Simulation summary

Mg2ZrGeO6 (R3)
functional: rigid-ion Morse (force field)
Hill-averaged shear modulus GH: 76.64 GPa
isotropic Young's modulus in the Voigt–Reuss–Hill (VRH) scheme: 198.8 GPa
stiffness matrix element C11: 329.1 GPa
stiffness matrix element C12: 135.6 GPa
stiffness matrix element C13: 85.29 GPa
stiffness matrix element C33: 232.2 GPa

rhombohedral ordered Mg0.5Zn0.5HfO3 (R3), under biaxial strain of -0.8% in the (0001) plane
functional: r2SCAN meta-GGA
out-of-plane strain ε⊥ for the (0001) orientation: 0.623 %

hexagonal N2NbRu (P-6)
functional: DFT (PBEsol)
volume: 10.8 Å^3/atom

tetragonal CuO2Sn (I4mm)
functional: PBE+D3(BJ)
volume: 15.7 Å^3/atom